First-principles data

Q: What does PBE0-D3(BJ)//ωB97X-D3(BJ) give for the dissociative (e,2e) reaction of gas-phase SiF3(OAc) leading to neutral SiF2(OAc) and the F⁺ ion (remark: not checked against measurements)?
A: The thermochemical reaction threshold ΔE(0 K) is 24.14 eV.

Q: What does PBE0-D3(BJ)//ωB97X-D3(BJ) give for the gas-phase dissociative electron attachment e⁻ + InMe(NMe2) → InMe⁻ + NMe2 (remark: not checked against measurements)?
A: The thermochemical reaction threshold ΔE(0 K) is 0.80 eV.

Q: What does CCSD(T)//ωB97X-D3(BJ) give for electron-attachment-induced NH2 loss from gas-phase SiH(NH2)3 giving SiH(NH2)2⁻ (remark: not checked against measurements)?
A: The thermochemical reaction threshold ΔE(0 K) is 3.92 eV.

Task: estimate the B2GP-PLYP-D3(BJ)//ωB97X-D3(BJ) result for the gas-phase ion-pair formation e⁻ + AsCl2(NEtMe) → AsCl2⁻ + NEtMe⁺ (rearranged) + e⁻ (remark: not checked against measurements; a ground state's spin is unsure).
Answer: thermochemical reaction threshold ΔE(0 K) 6.06 eV

Q: What does r2SCAN-D4//ωB97X-D3(BJ) give for the gas-phase electron-impact dissociative ionization e + GaClBr → GaCl⁺ + Br + 2e (remark: not checked against measurements)?
A: The thermochemical reaction threshold ΔE(0 K) is 11.58 eV.

Task: estimate the ωB97M-V//ωB97X-D3(BJ) result for the MoF⁻ + O dissociation channel of electron attachment to an isolated MoOF molecule (remark: not checked against measurements; a ground state's spin is unsure).
Answer: thermochemical reaction threshold ΔE(0 K) 5.44 eV

Q: What does ωB97M-V//ωB97X-D3(BJ) give for the gas-phase dissociative ionization e⁻ + PMe2Ph → PMe2 + Ph⁺ + 2 e⁻ (remark: not checked against measurements)?
A: The thermochemical reaction threshold ΔE(0 K) is 11.69 eV.

Q: What does ωB97M-V//ωB97X-D3(BJ) give for the gas-phase ion-pair formation e⁻ + HtBu-amd → tBu-amd⁺ (rearranged) + H⁻ + e⁻ (parent molecule: N,N'-di-tert-butylacetamidine) (remark: not checked against measurements)?
A: The thermochemical reaction threshold ΔE(0 K) is 8.57 eV.

Q: What does PBE0-D3(BJ)//ωB97X-D3(BJ) give for ion-pair production in the gas phase (e + Ru(OAc)3 → Ru(OAc)2⁺ + OAc⁻ + e) (remark: not checked against measurements)?
A: The thermochemical reaction threshold ΔE(0 K) is 7.90 eV.

Task: estimate the B2GP-PLYP-D3(BJ)//ωB97X-D3(BJ) result for the gas-phase dissociative electron attachment e⁻ + Mo(allyl)(CO) → Mo(CO) + allyl⁻ (remark: not checked against measurements; a ground state's spin is unsure; spin-contaminated).
Answer: thermochemical reaction threshold ΔE(0 K) 2.89 eV

Task: estimate the CCSD(T)//ωB97X-D3(BJ) result for the gas-phase dissociative electron attachment e⁻ + GaHI → GaI⁻ + H (remark: not checked against measurements).
Answer: thermochemical reaction threshold ΔE(0 K) 0.53 eV

Task: estimate the r2SCAN-D4//ωB97X-D3(BJ) result for the gas-phase dissociative electron attachment e⁻ + CuCp(OH) → Cu(OH)⁻ + Cp (remark: not checked against measurements; the double hybrid and the other functionals disagree).
Answer: thermochemical reaction threshold ΔE(0 K) 1.32 eV

Q: What does CCSD(T)//ωB97X-D3(BJ) give for the dissociative (e,2e) reaction of gas-phase CHF2CHF leading to neutral CHF2CH and the F⁺ ion (parent molecule: 1,2,2-trifluoroethyl radical) (remark: not checked against measurements)?
A: The thermochemical reaction threshold ΔE(0 K) is 22.46 eV.

Q: What does CCSD(T)//ωB97X-D3(BJ) give for dissociative electron attachment to gas-phase VS producing V⁻ and S (remark: not checked against measurements; some of this molecule's thresholds have a large triples correction)?
A: The thermochemical reaction threshold ΔE(0 K) is 3.97 eV.

Task: estimate the PBE0-D3(BJ)//ωB97X-D3(BJ) result for the gas-phase electron-impact dissociative ionization e + SeO2Cl → SeO2⁺ + Cl + 2e (remark: not checked against measurements).
Answer: thermochemical reaction threshold ΔE(0 K) 12.38 eV

Q: What does B2GP-PLYP-D3(BJ)//ωB97X-D3(BJ) give for the gas-phase dissociative ionization e⁻ + NEt → C2H5 + N⁺ + 2 e⁻ (parent molecule: ethylnitrene) (remark: not checked against measurements)?
A: The thermochemical reaction threshold ΔE(0 K) is 17.54 eV.

Q: What does B2GP-PLYP-D3(BJ)//ωB97X-D3(BJ) give for the gas-phase electron-impact dissociative ionization e + NiOCl → NiO⁺ + Cl + 2e (remark: not checked against measurements)?
A: The thermochemical reaction threshold ΔE(0 K) is 12.14 eV.

Q: What does B2GP-PLYP-D3(BJ)//ωB97X-D3(BJ) give for non-resonant production of the fragment ion pair Si⁺ + SiH3O⁻ by electron impact on gaseous Si(OSiH3) (remark: not checked against measurements)?
A: The thermochemical reaction threshold ΔE(0 K) is 10.06 eV.

Q: What does CCSD(T)//ωB97X-D3(BJ) give for the gas-phase dissociative ionization e⁻ + HfBr3 → HfBr2⁺ + Br + 2 e⁻ (remark: not checked against measurements)?
A: The thermochemical reaction threshold ΔE(0 K) is 11.92 eV.

Task: estimate the B2GP-PLYP-D3(BJ)//ωB97X-D3(BJ) result for the gas-phase dissociative ionization e⁻ + Zr(MeCp)2Me → Zr(MeCp)Me + MeCp⁺ + 2 e⁻ (remark: not checked against measurements; a ground state's spin is unsure).
Answer: thermochemical reaction threshold ΔE(0 K) 12.76 eV

Q: What does r2SCAN-D4//ωB97X-D3(BJ) give for the gas-phase dissociative ionization e⁻ + CH2FCN → CH2FC + N⁺ + 2 e⁻ (parent molecule: fluoroacetonitrile)?
A: The thermochemical reaction threshold ΔE(0 K) is 23.53 eV.

Q: What does r2SCAN-D4//ωB97X-D3(BJ) give for the gas-phase DEA channel S(NH2)2 + e⁻ → H2NS + NH2⁻ (remark: not checked against measurements)?
A: The thermochemical reaction threshold ΔE(0 K) is 1.80 eV.

Q: What does B2GP-PLYP-D3(BJ)//ωB97X-D3(BJ) give for the gas-phase dissociative electron attachment e⁻ + GaMe(OH)2 → GaMe(OH) + OH⁻ (remark: not checked against measurements)?
A: The thermochemical reaction threshold ΔE(0 K) is 2.76 eV.

Q: What does CCSD(T)//ωB97X-D3(BJ) give for the gas-phase dissociative ionization e⁻ + InH(OMe)2 → InH(OMe)⁺ + OCH3 + 2 e⁻ (remark: not checked against measurements)?
A: The thermochemical reaction threshold ΔE(0 K) is 10.21 eV.

Q: What does ωB97M-V//ωB97X-D3(BJ) give for the gas-phase reaction e + CoH → Co⁺ + H + 2e (remark: not checked against measurements; the double hybrid and the other functionals disagree)?
A: The thermochemical reaction threshold ΔE(0 K) is 10.08 eV.

Q: What does ωB97M-V//ωB97X-D3(BJ) give for the gas-phase electron-impact dissociative ionization e + NbOF → NbF⁺ + O + 2e (remark: not checked against measurements; unsure, as CCSD(T) disagrees)?
A: The thermochemical reaction threshold ΔE(0 K) is 14.56 eV.

Q: What does PBE0-D3(BJ)//ωB97X-D3(BJ) give for the gas-phase dissociative electron attachment e⁻ + LaOF → LaF + O⁻ (remark: not checked against measurements)?
A: The thermochemical reaction threshold ΔE(0 K) is 5.81 eV.

Q: What does ωB97M-V//ωB97X-D3(BJ) give for dissociative ionization of gaseous MoCl2(OH) by electron impact to give MoCl2 + OH⁺ + 2 e⁻ (remark: not checked against measurements)?
A: The thermochemical reaction threshold ΔE(0 K) is 17.23 eV.

Task: estimate the r2SCAN-D4//ωB97X-D3(BJ) result for the gas-phase dissociative ionization e⁻ + RhMe3 → RhMe2⁺ + CH3 + 2 e⁻ (remark: not checked against measurements; a ground state's spin is unsure).
Answer: thermochemical reaction threshold ΔE(0 K) 10.28 eV

Q: What does B2GP-PLYP-D3(BJ)//ωB97X-D3(BJ) give for the CF3CHCCF3⁻ + H fragmentation pathway of electron attachment to an isolated CF3CH=CHCF3 molecule (parent molecule: (E)-1,1,1,4,4,4-hexafluoro-2-butene) (remark: not checked against measurements)?
A: The thermochemical reaction threshold ΔE(0 K) is 2.12 eV.

Q: What does PBE0-D3(BJ)//ωB97X-D3(BJ) give for the dissociative (e,2e) reaction of gas-phase AlBr2I leading to neutral AlBrI and the Br⁺ ion (remark: not checked against measurements)?
A: The thermochemical reaction threshold ΔE(0 K) is 15.80 eV.

Task: estimate the B2GP-PLYP-D3(BJ)//ωB97X-D3(BJ) result for the gas-phase electron-impact dissociative ionization e + NbO2Cl → NbO2⁺ + Cl + 2e (remark: not checked against measurements).
Answer: thermochemical reaction threshold ΔE(0 K) 12.42 eV